TASK gives Hf replacing In, plus added H, near the interface of an amorphous HfO$_2$ layer on amorphous In$_2$O$_3$ (3.0 Å into the a-In$_2$O$_3$ from interface 1) (remark: one site in one model; a metastable level in HSE06; the glass itself may hold the carrier; includes a wider rearrangement of the stack; the same calculation in HSE06 missed its lab check) a (+4/+3) charge transition level above the a-In$_2$O$_3$ VBM of 1.20 eV.